DFT results

- alpha-Sc(10-10), 11.4 Å thick film: PET-MAD-S 1.6 (machine-learned potential) surface formation energy 1.41 J m-2
- trigonal PtCuAl3(11-20) (space group P3m1, #156), 8.4 Å thick film: SevenNet-0 (machine-learned potential) surface formation energy 0.93 J m-2
- orthorhombic ordered Ga0.5Al0.5N(100) (space group Pmn21, #31), 6.3 Å thick film: PET-OMAD-S (machine-learned potential) surface formation energy 2.06 J m-2
- hexagonal ordered ZnS0.5Se0.5(10-10) (space group P63mc, #186), 6.8 Å thick film: PBE+D3 (remark: doubtful: it includes the strain energy of another functional's geometry) surface formation energy 0.61 J m-2
- orthorhombic Lu2Sc3N5(010) (space group Immm, #71), 9.2 Å thick film: DFT-PBE surface formation energy 1.17 J m-2
- ZrTiO4 (space group C2/m), (100) surface, 12.1 Å film: WC (remark: doubtful: it includes the strain energy of another functional's geometry) surface formation energy 0.82 J m-2
- Ga3AlAs4 (space group R3m), (11-20) surface, 10.0 Å film: DFT-PBEsol surface formation energy 0.73 J m-2
- Sc3AlN4 (space group R-3m), (11-20) surface, 7.8 Å film: DFT-PBE surface formation energy 2.63 J m-2
- BeO (space group P42/mnm), (001) surface, 6.7 Å film: Tersoff (force field) surface formation energy 1.57 J m-2
- Ir4Pt (space group I4/m), (110) surface, 4.3 Å film: DFT-PBEsol surface formation energy 3.45 J m-2
- C11b WSi2(110), 6.9 Å thick film: PET-OMAD-S (machine-learned potential) surface formation energy 2.30 J m-2
- trigonal TiAlN2(11-20) (space group P3m1, #156), 6.3 Å thick film: DFT-r2SCAN (remark: doubtful: it includes the strain energy of another functional's geometry) surface formation energy 1.72 J m-2
- MnP-type NiSi(001) (space group Pnma, #62), 8.4 Å thick film: DFT-r2SCAN (remark: doubtful: it includes the strain energy of another functional's geometry) surface formation energy 2.08 J m-2
- trigonal HfTa2C3(10-10) (space group P-3m1, #164), 5.5 Å thick film: DFT-PBE surface formation energy 3.72 J m-2
- CoAl3 (space group P4/mmm), (110) surface, 3.9 Å film: DFT-PBE surface formation energy 1.62 J m-2
- orthorhombic ordered W0.5Mo0.5(001) (space group Imma, #74), 13.3 Å thick film: DFT-r2SCAN surface formation energy 3.25 J m-2
- orthorhombic InSb(100) (space group Imm2, #44), 8.4 Å thick film: DFT-PBE (remark: doubtful: it includes the strain energy of another functional's geometry) surface formation energy 0.29 J m-2
- NiSi2 (space group Fm-3m), (110) surface, 7.6 Å film: DFT-PBE (remark: doubtful: it includes the strain energy of another functional's geometry) surface formation energy 1.14 J m-2
- rhombohedral Al2O3(11-20) (space group R3m, #160), 7.6 Å thick film: MACE-MPA-0 (machine-learned potential) surface formation energy 1.42 J m-2; vs lab value: Al2O3 (phase not stated): mean surface energy = 0.905 J/m² (face)
- orthorhombic MnNi2Ge2(001) (space group Cmcm, #63), 14.9 Å thick film: DFT-PBE surface formation energy 0.86 J m-2
- TaNb3O8 (space group Cmmm), (010) surface, 10.5 Å film: DFT-PBE surface formation energy 0.88 J m-2
- cubic BAs(110) (space group F-43m, #216), 8.5 Å thick film: DFT-r2SCAN surface formation energy 1.60 J m-2
- tetragonal ordered Sn0.5Ge0.5O2(100) (space group P-421m, #113), 9.2 Å thick film: revTPSS (remark: doubtful: it includes the strain energy of another functional's geometry) surface formation energy 1.11 J m-2
- tetragonal KLaTi2O6(100) (space group I-42m, #121), 5.5 Å thick film: SevenNet-0 (machine-learned potential) surface formation energy 0.53 J m-2